Crystal & System & Functional & Remark & Core-level C 1s binding-energy shift (relative to C bonded to H and 2 C in gaseous CpH, C-C 1.35 to 1.46 Å, after adding the adsorbate-free surface's work function) [eV] \\
\hline
bare Rh(111) surface & C atom (in C5H4; bonded to 2 C, and to 3 Rh of the surface) of the adsorbed product of the step C5H5* → C5H4* + H* (earlier: Cp is adsorbed alone), at a coverage of 1.01/nm² & PBEsol ΔSCF on r2SCAN+rVV10 geometries & not checked against measurements; the product may have lower forms & -1.11 \\